Q: What does DFT (r2SCAN) give for monoclinic NbVW2S7Se [Pm] (remark: doubtful: it includes the strain energy of another functional's geometry)?
A: The energy of mixing ΔE_mix (reference states: Nb2W2S7Se and V2W2S7Se, both in space group Pm) is 10.04 meV/atom.